[r2SCAN meta-GGA] Ag2PuF6 (#71): hole mass (along a) = 3.6 m_e, hole mass (along b) = 6.6 m_e, hole mass (along c) = 43 m_e
[r2SCAN+U] SrNi2V2O8 (#148): hole mass (in the ab plane) = 2.4 m_e
[r2SCAN meta-GGA] ZnIn2S4 (#111): hole mass (in the ab plane) = 1.0 m_e, hole mass (along c) = 1.1 m_e
[r2SCAN meta-GGA] Hf7ZrO16 (#1): hole mass (at 2° from the normal to the ab plane) = 1.2 m_e, hole mass (at 44° from b) = 2.6 m_e, hole mass (at 44° from a) = 6.9 m_e